CCHCHC(CH)CHC* → CCHCHC(C)CHC* + H* on Ru(0001) by rev-vdW-DF2 -> carbon-hydrogen distance in the activated complex (bond being broken) 1.61 angstrom, transition-state imaginary-mode wavenumber with immobile slab atoms, sign dropped 806 1/cm, Q_ads^TS (Bader, net) -1.41 e, zero-point vibrational energy correction to the forward reaction barrier -0.10 eV